Calculated properties

RPBE on rescaled r2SCAN geometries run on Cu (Fm-3m), free-standing 0.72 nm thick (100) film, 4 atomic layers, with 7.8 O atoms/nm² adsorbed in an ordered layer on the top face (remark: not checked against measurements) finished: adsorption energy per O atom relative to ½ O2 (negative = bound, no ZPE) = -1.54 eV
DFT-r2SCAN run on tetragonal MoSi2 (molybdenum disilicide) (I4/mmm), freestanding 0.78 nm (001) film, 6 atomic layers, Si termination top and bottom, bulk-truncated d12(Si–Mo) = 1.29 Å, ordered O adatoms (9.7 nm⁻²) on the top face only (remark: not checked against measurements; partly reconstructed from the ideal cut) finished: adsorption energy per O atom relative to ½ O2 (negative = bound, no ZPE) = -3.10 eV